1. Fe6PtNi in P4/mmm, -0.75% biaxial strain in the (110) plane: DFT (LDA) net spin moment 2.10 Bohr magnetons per atom
2. PdMn in Pm$\bar{3}$m, No. 221, at a pressure of 10 GPa: PET-OMat-S (machine-learned potential) (remark: without LO-TO splitting) top zone-centre optical mode 221 cm⁻¹